Calculated properties

According to PBEsol, NbTaLi2O6 (space group R3) has a frequency of the highest optical mode at Γ in the computed cell of 889.0 1/cm and an energy relative to the composition-weighted average of LiNbO3 and LiTaO3 in their R3c forms of 1.648 meV/atom.
At the PET-OMAD-S (machine-learned potential) level, cubic aluminum nitride (space group F-43m) shows a frequency of the highest optical mode at Γ in the computed cell of 696.0 1/cm.
At the r2SCAN level, diamond (carbon) shows a frequency of the highest optical mode at Γ in the computed cell of 1324 1/cm.
According to PBEsol, InAgKCsCl6 (space group F-43m) has a frequency of the highest optical mode at Γ in the computed cell of 284.2 1/cm.
According to PBE, rhombohedral lanthanum gallate has a frequency of the highest optical mode at Γ in the computed cell of 664.6 1/cm.
At the CHGNet 0.3.0 (machine-learned potential) level, Ta2NbVO10 (space group Pm) shows a frequency of the highest optical mode at Γ in the computed cell of 859.6 1/cm and an energy relative to the composition-weighted average of TaVO5 and TaNbO5 in their Pmn21 forms of -3.053 meV/atom.
At the PBE level, Cu2AlGaS4 (space group I-4) shows a frequency of the highest optical mode at Γ in the computed cell of 417.6 1/cm and an energy relative to the composition-weighted average of CuAlS2 and CuGaS2 in their I-42d forms of 1.439 meV/atom.
At the r2SCAN level, K2BrCl (space group P4/mmm) shows a frequency of the highest optical mode at Γ in the computed cell of 146.4 1/cm and an energy relative to the composition-weighted average of KCl and KBr in their Fm-3m forms of 9.927 meV/atom.
According to PBEsol, CuAu-ordered AlGaAs2 has a frequency of the highest optical mode at Γ in the computed cell of 367.8 1/cm.
According to PET-OMAD-S (machine-learned potential), InAlY2N4 (space group Pmm2) has a frequency of the highest optical mode at Γ in the computed cell of 619.1 1/cm.
According to PBEsol, Sn2Rb2Cl5Br (space group Cmmm) has a frequency of the highest optical mode at Γ in the computed cell of 229.8 1/cm and an orientationally averaged effective hole mass (harmonic average) of 0.065 m₀.
At the SevenNet-0 (machine-learned potential) level, Fe4Li4S4Te3Se (space group P3m1) shows a frequency of the highest optical mode at Γ in the computed cell of 425.7 1/cm and an energy relative to the composition-weighted average of LiFeSSe and LiFeSTe in their P3m1 forms of 5.425 meV/atom.
According to GFN1-xTB (tight binding), GaInP2 (space group Pmn2_1) has a frequency of the highest optical mode at Γ in the computed cell of 356.5 1/cm.
According to PBEsol, Mg2CaP2O8 (space group R3m) has a frequency of the highest optical mode at Γ in the computed cell of 1195 1/cm.
At the PBEsol level, GaScO3 (space group R3c) shows a frequency of the highest optical mode at Γ in the computed cell of 642.8 1/cm and an energy relative to the composition-weighted average of Sc2O3 and Ga2O3 in their R-3c forms of 29.24 meV/atom.
According to PBEsol, CdZnSeTe (space group Cm) has a frequency of the highest optical mode at Γ in the computed cell of 211.5 1/cm and an energy relative to the composition-weighted average of Cd2SeTe and Zn2SeTe in their P3m1 forms of 15.06 meV/atom.
At the r2SCAN level, a 2D sheet of InS (indium monosulfide) shows a frequency of the highest optical mode at Γ in the computed cell of 319.5 1/cm.
At the PBE level, W2ScCsO8 (space group P-3m1) shows a frequency of the highest optical mode at Γ in the computed cell of 981.1 1/cm.
At the LDA level, CdZn3Te4 (space group P-43m) shows a frequency of the highest optical mode at Γ in the computed cell of 184.0 1/cm and an energy relative to the composition-weighted average of ZnTe and CdTe in their F-43m forms of 10.02 meV/atom.
According to Stillinger-Weber (force field), Cd3ZnTe4 (space group P-43m) has a frequency of the highest optical mode at Γ in the computed cell of 249.2 1/cm and an energy relative to the composition-weighted average of CdTe and ZnTe in their F-43m forms of 7.734 meV/atom.
According to SevenNet-l3i5 (machine-learned potential), AlNbO4 (space group Cmc21) has a frequency of the highest optical mode at Γ in the computed cell of 922.8 1/cm.
At the LDA level, rock-salt tin monosulfide shows a frequency of the highest optical mode at Γ in the computed cell of 115.5 1/cm.
At the PET-OMAD-S (machine-learned potential) level, GaAlIn6Se8 (space group P-42m) shows a frequency of the highest optical mode at Γ in the computed cell of 344.6 1/cm.
At the r2SCAN level, Ga2InAlAs4 (space group P-42m) shows a frequency of the highest optical mode at Γ in the computed cell of 351.2 1/cm and an energy relative to the composition-weighted average of InGa3As4 and Al3InAs4 in their P-43m forms of 2.256 meV/atom.